Calculated properties

PBEsol run on layered hexagonal AlN (space group P63/mmc), C substituting for N, 1 in 24 finished: unit cell dimension a = 3.302 angstrom, lattice constant c = 4.170 angstrom, doped-site bond distance d_avg, averaged over the 5 nearest neighbours = 1.996 angstrom, ΔV_atom/V_atom = 0.783 %